r2SCAN+U gives Mo$_{2}$La$_{5}$O$_{12}$ (C2, monoclinic) a mean free path at which the normalized cumulative κ$_{ph}$ reaches 0.5 at 300 K in r²SCAN+U BTE calculations of 43.9 nm and a relative weight of four-phonon processes in the scattering of heat-conducting phonons at 300 K (r2SCAN+U Boltzmann transport) of 4.5 %.